According to DFT-HSE06, a vanadium dopant on a Zn site in wurtzite ZnO (space group P63mc, #186) (charge +1, spin 1, about C3v symmetry, nucleus: Zn with 4 O at 1.95 to 2.02 Å, 3.27 Å from the atom with the most spin, mean of 6 alike) (remark: the isotropic part lacks core polarization) has an isotropic hyperfine coupling constant of ⁶⁷Zn of 2.68 MHz and a b(⁶⁷Zn) (hyperfine convention A∥ = a + 2b) of 0.20 MHz.